the gas-phase dissociative ionization e⁻ + MoCpCl(CO)3 → MoCp(CO)3 + Cl⁺ + 2 e⁻ / B2GP-PLYP-D3(BJ)//ωB97X-D3(BJ) (remark: not checked against measurements) / 0 K thermochemical threshold energy: 16.02 eV
splitting of surface-bound SiHCl3 into adsorbed SiCl3 and one hydrogen adatom on the silicon-terminated (111) face of C54-structure TiSi2 precovered with 8.8 extra silicon atoms per square nanometer, 1.36 nm² cell / r2SCAN+rVV10//rev-vdW-DF2 (remark: the same calculation in rev-vdW-DF2 missed its lab check on clean surfaces' barriers) / transition-state energy relative to the adsorbed reactant: 0.93 eV / activation barrier for the back reaction starting from separately adsorbed products: 1.66 eV / transition-state energy referenced to the vapor-phase reactant: 0.55 eV
amorphous multicomponent oxide with In, Ga and Zn cations in a mole ratio of 2:3:1, Ga atom (neighbours O at 1.87, 1.89, 1.92 and 2.00 Å; H at 1.68 Å; nearest metal Ga at 2.94 Å; 1.68 Å from the defect) at an O vacancy holding two H (charge +2; as one H on metal and a hydroxyl; the missing O was bonded to 1 In and 2 Ga; nearest metals Ga at 2.0 Å, In at 2.0 Å, Ga at 2.5 Å, Zn at 3.5 Å and Ga at 3.5 Å) / HSE06 on r2SCAN geometries (remark: such values missed their lab check; a learned potential made the glass) / C_Q (e²qQ/h) of ⁷¹Ga: 16.3 MHz / asymmetry parameter η of the electric field gradient tensor: 0.50
Ca-Ge co-doped wurtzite AlN with 8.33% Ca and 8.33% Ge on the cation sites, stress-free, one quasi-random Al40Ca4Ge4N48 cell, single domain / r2SCAN+rVV10 (remark: not checked against measurements) / elastic modulus C11: 350 GPa / elastic modulus C12: 131 GPa / elastic modulus C13: 109 GPa / elastic modulus C33: 332 GPa / elastic modulus C44: 102 GPa
gas-phase dissociation MgMe(OH) → Mg(OH) + CH3 / PBE0-D3(BJ)//ωB97X-D3(BJ) (remark: not checked against measurements) / bond strength (BDE, 0 K): 2.59 eV
otherwise Br-covered Si(001)-2×1, reaction AsH3(g) → AsH2* + H* (dissociative adsorption) at the two atoms of one dimer (bare Si and bare Si), 2.36 nm² cell / HSE06-D3(BJ)//r2SCAN+rVV10 with a ωB97M-V cluster correction (remark: not checked against measurements) / ΔE_ads before reaction (negative if bound): -1.26 eV / E_rxn (product vs. separated reactants): -2.71 eV
reaction Rh(cyclo[CH2CH2CHCHCH2CHCHCH])(Cp)* → Rh(Cp)* + cyclo[CH2CH2CHCHCH2CHCHCH]* on Rh(111) / harmonic transition-state theory on RPBE//rev-vdW-DF2 (remark: a bond is so stretched that an adsorbate may be little more than its pieces; close to its periodic image, so may depend on the cell's size; DFT didn't follow the whole path; the saddle is mainly another motion than the bond's breaking) / log10 of the forward rate constant in s⁻¹ at 200 °C: -1.6 / log10 of the forward rate constant in s⁻¹ at 300 °C: 0.8 / log10 of the forward rate constant in s⁻¹ at 400 °C: 2.5
reaction cyclo[CH2CH2CH2CH2CH]* → cyclo[CH2CH2CH2CHCH]* + H* on Si-terminated HfSi(210) (axes b < c < a) / harmonic transition-state theory on RPBE//rev-vdW-DF2 / log10 of the forward rate constant in s⁻¹ at 200 °C: 9.8 / log10 of the forward rate constant in s⁻¹ at 300 °C: 10.4 / log10 of the forward rate constant in s⁻¹ at 400 °C: 10.8 / log10 kb (s⁻¹ per site, unit coverages) at 300 °C: 8.6
gas-phase ion-pair formation e⁻ + Cu(acac)(NH3) → Cu(NH3)⁺ + acac⁻ + e⁻, acac: acetylacetonato / r2SCAN-D4//ωB97X-D3(BJ) (remark: not checked against measurements) / 0 K thermochemical threshold energy: 7.44 eV
polar o-phase (Pca21) Hf0.5Zr0.5O2 (100) film with 2 layers of metal ions and vacuum on both sides, polar axis c, Hf and Zr in alternate planes, with 2 × (O replaced by 2 F) on each face per 26 Å² cell / r2SCAN+rVV10 (remark: not checked against measurements) / mean bond length of F bound to 1 cation (at the polarization's positive face): 1.90 Å / mean Bader charge of F bound to 1 cation (at the polarization's positive face): -0.67 e / mean M–(μ_2-F) bond distance on the face with positive bound charge: 2.09 angstrom / mean Bader charge of 2-coordinate fluorine at the positively polarised face: -0.73 e / mean M–(μ_3-O) bond distance on the face with positive bound charge: 2.11 angstrom / mean Bader charge of 3-coordinate oxygen at the positively polarised face: -1.32 e
dissociation of CH3NH2* into CH2NH2* and H* on Si-terminated hexagonal MoSi2(10-11) / rev-vdW-DF2 (remark: this method missed its lab check) / transition-state energy relative to the adsorbed reactant: 1.49 eV / transition-state energy referenced to the vapor-phase reactant: 0.20 eV
corundum (aluminum(III) oxide), Al-site Ga next to O-site C, charge -2, atom: C with 1 Ga at 1.86 Å and 4 Al at 1.88 to 2.01 Å, part of the defect / r2SCAN / ground-state partial charge on carbon from Bader analysis: -2.59 e
the gas-phase dissociative ionization e⁻ + YH3 → YH2 + H⁺ + 2 e⁻ / r2SCAN-D4//ωB97X-D3(BJ) (remark: not checked against measurements) / 0 K thermochemical threshold energy: 16.54 eV
Ti3AlC(001)/m-HfO2(001)/Ti3AlC(001) stack, Ti atom (bonded to 2 O at 2.11 to 2.48 Å and 3 Al at 2.75 to 3.00 Å; bonded to the added O; in the electrode's outer plane) at O on C's site (2.1 Å into the electrode from the electrode's outer plane) in a stack / LAK ΔSCF on r2SCAN geometries (remark: atoms' shifts narrowly missed their lab check; one small model of the interface; the stack's own moments are left out) / Ti 2p CLS vs. the same atom with the defect absent: -0.23 eV
an isolated pair of neutral Rb and Pd atoms, lowest electronic state found, spin-unrestricted / scalar-relativistic r2SCAN (remark: spin-contaminated, so the true ground state's may differ) / twice the total spin projection (2S_z) at 0.4 Å: 1
NH3(ads) on surface-fluorinated monoclinic-phase ZrO2(-111) with 18.0 F per 100 Å², coverage 0.75 per nm², intact / rev-vdW-DF2//r2SCAN+rVV10 (remark: not checked against measurements; the surface is metastable, as it has a lower form; a bond of the surface opens) / E_ads (negative for stable adsorption): -1.20 eV
Ar + Tl system (two neutral atoms in free space), lowest electronic state found, relative to the separate atoms / scalar-relativistic Hartree-Fock (remark: not checked against measurements; lacks spin-orbit coupling, which matters here) / interaction energy at a separation of 1.6 Å: 20.18 eV / interaction energy at a separation of 1.8 Å: 10.38 eV / interaction energy at a separation of 2 Å: 5.480 eV / interaction energy at a separation of 2.2 Å: 2.957 eV / interaction energy at a separation of 2.4 Å: 1.620 eV / interaction energy at a separation of 2.6 Å: 0.895 eV
c-Si (Fd-3m) at a substitutional Bi doping level of 9.2×10²⁰ cm⁻³ (atomic fraction 1.85%), periodic array of neutral dopants, at the undoped r2SCAN lattice, no spin-orbit coupling / LAK on r2SCAN geometries (remark: the same calculation in HSE06 missed its lab check) / m*e,opt of the undoped host in the RBA at matched carrier density: 0.380 m₀ / unscreened plasma energy of the undoped host in the rigid-band approximation at the same electron concentration: 1.83 eV
amorphous multicomponent oxide with In, Ga and Zn cations in a mole ratio of 1:3:2, O atom (neighbours Ga at 1.81 Å (which has 4 O), In at 2.11 Å (5 O), In at 2.34 Å (5 O); 2.06 Å from the defect) at an O vacancy (charge +2; the missing O was bonded to 1 In, 1 Ga and 1 Zn; nearest metals Zn at 1.7 Å, Ga at 2.0 Å, In at 2.3 Å, Ga at 2.6 Å and Ga at 2.8 Å) / LAK on r2SCAN geometries (remark: such values missed their lab check; a learned potential made the glass) / ¹⁷O quadrupolar coupling constant C_Q: 5.89 MHz / asymmetry parameter η of the electric field gradient tensor: 0.42
(Ca, Ta) co-doped layered hexagonal AlN with 4.17% Ca and 2.08% Ta on the cation sites, layers held flat, stress-free, one quasi-random Al45Ca2TaN48 cell / r2SCAN+rVV10 / volume/cation: 20.04 Å^3 / axial ratio: 1.258
a Si vacancy near the interface of Si4O5N2 on Si(001), 1.8 Å into the Si from interface 2, at a site bonded to 4 Si / HSE06 (remark: one site in one model; one charge is only metastable; includes a wider rearrangement of the stack; not converged with the cell's size; this method missed its lab check; includes rebonding) / vertical (Franck–Condon) transition level from charge state +1 to 0, above EV of Si: 0.25 eV / lattice relaxation energy following the vertical +1 → 0 transition: 0.42 eV / vertical (Franck–Condon) transition level from charge state 0 to +1, above EV of Si: 0.09 eV / configuration coordinate displacement ΔQ for the +1/0 transition: 13.9 amu^½ Å
BH2OC(CH3)(CHC(CH3)(O)) surface species on Ir(211) / detailed balance with unit sticking on optB88-vdW//rev-vdW-DF2 (remark: the same calculation in rev-vdW-DF2 missed its lab check on binding energies; a bond is so stretched that an adsorbate may be little more than its pieces; some starts fell apart, so it may be short-lived) / log₁₀ of the desorption rate coefficient in s⁻¹ at 200 °C: -9.8 / log₁₀ of the desorption rate coefficient in s⁻¹ at 300 °C: -4.9 / log₁₀ of the desorption rate coefficient in s⁻¹ at 400 °C: -1.5
adsorbate-free Mo(110) against non-crystalline Si3N4 with 4.3 NH2 and 4.3 NH per square nanometre, initial uptake of Mo(CO)6 after the inhibitor butanoic acid (100 Pa; a layer with a one-molecule gap in each cell wherever it stays), precursor at 10 Pa / transition-state theory on r2SCAN+rVV10 (no better than guessing on published processes) (remark: this method missed its lab check on sticking probabilities; first steps on ideal surfaces, not a film's selectivity; one patch of a glass that a learned potential made; the limits are for a further step that takes 1 s or no time; the slab has a lower form; this approach missed its lab check on selectivity; uptake on Mo(110) is rough) / minimum log10 ratio of the uptake rate on Mo(110) to that on Si3N4 at 150 °C: 12.7 / minimum log10 ratio of the uptake rate on Mo(110) to that on Si3N4 at 250 °C: 7.4 / upper limit of log10 of the uptake rate on Mo(110) over that on Si3N4 at 150 °C: 14.4 / upper limit of log10 of the uptake rate on Mo(110) over that on Si3N4 at 250 °C: 12.4
wurtzite gallium mononitride, H interstitial defect next to Ga-site Li, net spin 1 μB at charge 0 and 0 μB at charge -1 / HISS (remark: such values missed their lab check) / reorganisation energy λ for q = 0, starting at the q = -1 equilibrium geometry: 0.75 eV / S (q = 0, from the q = -1 geometry): 18 / effective harmonic phonon energy of the q = 0 potential energy curve in the 0/-1 configuration coordinate diagram: 37 meV / reorganisation energy λ for q = -1, starting at the q = 0 equilibrium geometry: 0.85 eV / S (q = -1, from the q = 0 geometry): 19 / effective harmonic phonon energy of the q = -1 potential energy curve in the 0/-1 configuration coordinate diagram: 41 meV
reduced-density amorphous InGaZnO4 (ρ = 4.75 g cm⁻³), O atom (bonded to 1 In and 2 Ga; 2.64 Å from the defect) at an O vacancy holding two H (charge +2; as one H on metal and a hydroxyl; the missing O was bonded to 2 In, 1 Ga and 1 Zn; nearest metals Ga at 1.9 Å, In at 2.2 Å, In at 2.6 Å, Zn at 2.6 Å and Zn at 3.5 Å) / HSE06 on r2SCAN geometries (remark: such values missed their lab check; a learned potential made the glass) / ¹⁷O quadrupolar coupling constant C_Q: -4.80 MHz
O + S system (two neutral atoms in free space), lowest electronic state found / scalar-relativistic r2SCAN / HOMO level at 0.8 Å separation: -4.37 eV / HOMO level at 0.9 Å separation: -4.39 eV / HOMO level at 1 Å separation: -4.62 eV / HOMO level at 1.1 Å separation: -4.96 eV / HOMO level at 1.2 Å separation: -5.37 eV / HOMO level at 1.3 Å separation: -5.80 eV
reaction Mo((CH3)3CN)2(N(CH3)2)(NH2)* → Mo((CH3)3CN)2(NH2)* + N(CH3)2* on Mo/N-terminated β-Mo2N(001) / optB88-vdW//rev-vdW-DF2 (remark: this method puts whole depositions too far uphill; the program warned about an electronic state) / energy of reaction with all species adsorbed separately: 0.68 eV
gas-phase dissociation PhCN → Ph + CN, parent molecule: benzonitrile / B2GP-PLYP-D3(BJ)//ωB97X-D3(BJ) (remark: not checked against measurements) / bond strength (BDE, 0 K): 5.97 eV
β-Ga2O3:Ge (C2/m) with [Ge] = 3.2×10²¹ cm⁻³ (8.33% of the Ga sites), periodic array of neutral dopants, site beside 4 O, at the undoped r2SCAN lattice, site symmetry m, no spin-orbit coupling / LAK on r2SCAN geometries (remark: not checked against measurements; another form is close in energy, and other methods may prefer it) / Ω_cell × rms electron–dopant matrix element Mkk′ for k and k′ 0.87 Å⁻¹ apart at 1.74 eV from the band edge: 100 eV Å³
amorphous indium zinc oxide with an atomic In:Zn ratio of 2:1, O atom (bonded to 3 In and 1 Zn; 3.38 Å from the defect) at interstitial H (charge -1; as H on metal; nearest metals Zn at 1.7 Å, In at 1.8 Å, Zn at 3.0 Å, In at 3.2 Å and In at 3.3 Å) / r2SCAN (remark: not checked against measurements; a learned potential made the glass; usually not the lowest form at this charge; without the cell's charged background, about 0.2 eV higher per unit of positive charge; with the core hole its sign may differ) / initial-state contribution to the O 1s binding energy shift from the average over O atoms in the defect-free film: 0.00 eV / O 1s binding energy shift without final-state effects, relative to the same atom in the absence of the defect: 0.00 eV
reaction Ir(C2H4)(Cp)* → Ir(C2H4)* + (Cp)* on Al/Ir-terminated IrAl(110) / RPBE//rev-vdW-DF2 / transition-state energy relative to the adsorbed reactant: 0.62 eV
Be + Zn system (two neutral atoms in free space), lowest electronic state found, spin-unrestricted / scalar-relativistic r2SCAN / twice the total spin projection (2S_z) at 0.8 Å: 2 / twice the total spin projection (2S_z) at 0.9 Å: 2 / twice the total spin projection (2S_z) at 1 Å: 2 / twice the total spin projection (2S_z) at 1.1 Å: 2 / twice the total spin projection (2S_z) at 1.2 Å: 2 / twice the total spin projection (2S_z) at 1.3 Å: 2